Computed values

| Compound | Space group | System | Method | Remark | Vacuum work function [eV] |
|---|---|---|---|---|---|
| Mn3Ir(111) surface | Pm-3m, cubic | 4.1 Å thick | HISS | doubtful | 4.51 |
| HfAu2Al(10-10) surface | P63/mmc, hexagonal | 3.8 Å thick | PBEsol | - | 4.16 |
| Ta2AuAl(110) surface | P4mm, tetragonal | 4.0 Å thick | TASK | - | 4.28 |
| Pt4Ag(10-11) surface | R-3m, rhombohedral | 9.5 Å thick | PBEsol | - | 5.42 |
| Ti5AlPb2 | I4/mcm | (101) surface, 6.9 Å film | PBEsol | - | 3.81 |
| Co7Ga3 | C2/m | (110) surface, 7.6 Å film | optPBE-vdW | - | 4.76 |
| ScPd2AgGa2 | P-3m1 | (10-10) surface, 7.6 Å film | OFR2 | - | 4.50 |
| NbMo4 | - | (010) film, ~9 Å thick ({110} of the parent cubic lattice), outermost Mo replaced by W | HSE06 | - | 4.86 |
| SnSbTe3 | P21/m, monoclinic | sheet, 1 monolayer | PBEsol | - | 4.87 |
| BaLaNi2As2(11-20) surface | P-3m1, trigonal | 8.2 Å thick | HSEsol | - | 3.51 |
| LaCo2AsN(100) surface | Cmcm, orthorhombic | 7.5 Å thick | PBEsol | - | 3.80 |
| Ir8In(110) surface | I4/mmm, tetragonal | 11.6 Å thick | TASK | - | 5.20 |